According to Vashishta (force field), alpha-quartz SiO2 (P3221) (-1% uniaxial strain along [0001]) has an E_strain of 0.272 meV/atom and a uniaxial stress σ (positive in tension) of -0.705 GPa.

According to MACE-MPA-0+D3(BJ) (machine-learned potential), ZnLa2O4 (I4/mmm, No. 139) (+2.25% shear strain between [110] and [001]) has an E_strain of 1.075 meV/atom and a shear stress of 1.144 GPa.

At the GFN1-xTB (tight binding) level, Sn5Ge11 (Pmm2, No. 25) (-0.75% biaxial strain in the (010) plane) shows an E_strain of 0.886 meV/atom and a ⟨σ∥⟩ (tension positive) of -0.749 GPa.

At the MACE-MPA-0+D3(BJ) (machine-learned potential) level, Sc3In2N5 (R-3m, No. 166) (+0.75% biaxial strain in the (0001) plane) shows an E_strain of 1.873 meV/atom and a ⟨σ∥⟩ (tension positive) of 3.351 GPa.

At the PBEsol level, Pb2ZrTiO6 (Pmm2) (-3% uniaxial strain along [010]) shows an E_strain of 6.450 meV/atom and a uniaxial stress σ (positive in tension) of -4.724 GPa.

According to Stillinger-Weber (force field), a 2D slab of WTe2 (+0.8% uniaxial strain in its plane, at right angles to a shortest lattice vector) has an E_strain of 0.611 meV/atom and a uniaxial stress (tension positive) of 0.662 N/m.

According to RPBE, periclase (MgO) (+2.4% biaxial strain in the (111) plane, other dimensions held) has an E_strain of 12.48 meV/atom and a ⟨σ∥⟩ (tension positive) of 7.929 GPa.

According to PET-MAD-S 1.6 (machine-learned potential), Ge2Si3 (C2/m, No. 12) (-2% biaxial strain in the (001) plane) has an E_strain of 8.261 meV/atom and a ⟨σ∥⟩ (tension positive) of -3.246 GPa.

According to PET-MAD-S 1.6 (machine-learned potential), rock-salt TiN (Fm-3m, No. 225) (+2% biaxial strain in the (001) plane, other dimensions held) has an E_strain of 14.43 meV/atom and a ⟨σ∥⟩ (tension positive) of 11.48 GPa.

At the CHGNet 0.3.0 (machine-learned potential) level, Li2NbBiO6 (R3, No. 146) (-1% biaxial strain in the (0001) plane) shows an E_strain of 0.953 meV/atom and a ⟨σ∥⟩ (tension positive) of -1.208 GPa.

According to PET-OMat-S (machine-learned potential), MgCdS2 (R-3m, No. 166) (+0.75% biaxial strain in the (0001) plane) has an E_strain of 0.908 meV/atom and a ⟨σ∥⟩ (tension positive) of 0.991 GPa.

At the r²SCAN level, CsW3Cl9 (P-3, No. 147) (-0.8% biaxial strain in the (0001) plane) shows an E_strain of 0.468 meV/atom and a ⟨σ∥⟩ (tension positive) of -0.207 GPa.

At the MACE-MPA-0 (machine-learned potential) level, CuPt-ordered Ga2AsSb (R3m, No. 160) (-2% uniaxial strain along [1-100]) shows an E_strain of 2.307 meV/atom and a uniaxial stress σ (positive in tension) of -1.368 GPa.

At the EAM (force field) level, CoNi4Al5 (P4/mmm, No. 123) (-1% uniaxial strain along [100]) shows an E_strain of 0.381 meV/atom and a uniaxial stress σ (positive in tension) of -1.089 GPa.

According to MS2, Ge7Si (Cmm2, No. 35) (+2% biaxial strain in the (001) plane, other dimensions held) has an E_strain of 10.39 meV/atom and a ⟨σ∥⟩ (tension positive) of 3.553 GPa.

According to PET-OMat-S+D3(BJ) (machine-learned potential), Hf3ZrO8 (P-42m, No. 111) (-3% uniaxial strain along [001]) has an E_strain of 9.638 meV/atom and a uniaxial stress σ (positive in tension) of -9.727 GPa.